orthorhombic GePrSi (space group Imma) by DFT (r2SCAN) => interband contribution to ε2 at 0.5 eV 60, interband contribution to ε2 at 0.75 eV 52, interband contribution to ε2 at 1 eV 42, interband contribution to ε2 at 1.25 eV 37, interband contribution to ε2 at 1.5 eV 30, interband contribution to ε2 at 2 eV 18
tetragonal AgHf2Mg (space group P4mm) by DFT (r2SCAN) => interband contribution to ε2 at 3 eV 13, interband contribution to ε2 at 5 eV 5.6
PdAu6Zn2 (space group C2/m) by DFT (r2SCAN) => interband contribution to ε2 at 3 eV 7.8, interband contribution to ε2 at 5 eV 5.1
hexagonal Ge3Sc5 (space group P63/mcm) by DFT (r2SCAN) => interband contribution to ε2 at 3 eV 13, interband contribution to ε2 at 5 eV 10